Q: What does DFT (LDA) give for a neutral interstitial hydrogen atom in AsCa2K2P (P4mm) (cell size N_atoms = 24)?
A: The total magnetization of the cell is 1 Bohr magnetons and the largest local magnetic moment (spin contribution) is 0.290 Bohr magnetons.

Task: estimate the DFT (r2SCAN) result for copper replacing tin in rutile O2Sn (1/8 substitution) (remark: doubtful).
Answer: total magnetization of the cell 1.036 Bohr magnetons and largest local magnetic moment (spin contribution) 0.630 Bohr magnetons

Task: estimate the DFT (LDA) result for sulfur replacing bromine (next to 2 Ca and 1 Mn) in a sheet of calcium manganese bromide Ca2MnBr6 (1/18 substitution).
Answer: total magnetization of the cell 14 Bohr magnetons and largest local magnetic moment (spin contribution) 4.788 Bohr magnetons

Q: What does DFT (r2SCAN) give for a neutral B vacancy in HfRh3B (Pm-3m) (35-atom cell) (remark: doubtful: the moment doesn't fit the electron count, so bands are partly filled on this k-mesh)?
A: The total magnetization of the cell is 1.5 Bohr magnetons and the largest local magnetic moment (spin contribution) is 0.095 Bohr magnetons.

Task: estimate the DFT (LDA) result for zinc replacing manganese in phi-Al10Mn3 (1/6 substitution) (remark: doubtful).
Answer: total magnetization of the cell 2.189 Bohr magnetons

Q: What does TASK give for a neutral vacancy on the scandium sublattice (site 2 of 2) in yttrium scandium oxide YScO3 (R3) (cell size N_atoms = 30)?
A: The total magnetization of the cell is 3 Bohr magnetons and the largest local magnetic moment (spin contribution) is 0.799 Bohr magnetons.

Task: estimate the GAM result for oxygen replacing nitrogen (next to 1 Ge and 3 Si) in Ge2N8Si3Sn (R-3m) (1/16 substitution).
Answer: total magnetization of the cell 0.952 Bohr magnetons and largest local magnetic moment (spin contribution) 0.329 Bohr magnetons

Q: What does DFT (r2SCAN) give for chromium replacing aluminum in aluminum nitride AlN (F-43m) (1/27 substitution)?
A: The total magnetization of the cell is 3 Bohr magnetons and the largest local magnetic moment (spin contribution) is 2.407 Bohr magnetons.

Q: What does DFT (PBEsol) give for Rh substituting for Hg in HgTe (F-43m) (1 in 16) (remark: doubtful)?
A: The total magnetization of the cell is 1 Bohr magnetons and the largest local magnetic moment (spin contribution) is 0.415 Bohr magnetons.

Q: What does r²SCAN+D3(BJ) give for a neutral Ga vacancy (next to 1 As and 3 P) in In3Ga4P4As3 (R3m) (42-atom cell) (remark: doubtful: the moment doesn't fit the electron count, so bands are partly filled on this k-mesh)?
A: The total magnetization of the cell is 2.111 Bohr magnetons and the largest local magnetic moment (spin contribution) is 0.310 Bohr magnetons.

Task: estimate the DFT (PBEsol) result for a neutral zinc-on-sulfur antisite (site 1 of 3) in ordered ZnS0.5Se0.5 (Pmm2) (cell size N_atoms = 24) (remark: doubtful).
Answer: total magnetization of the cell 0.120 Bohr magnetons and largest local magnetic moment (spin contribution) 0.015 Bohr magnetons

Q: What does DFT (PBEsol) give for a neutral vacancy on the francium sublattice in francium indium oxide FrInO2 (I-42d) (cell size N_atoms = 32)?
A: The total magnetization of the cell is 1 Bohr magnetons and the largest local magnetic moment (spin contribution) is 0.061 Bohr magnetons.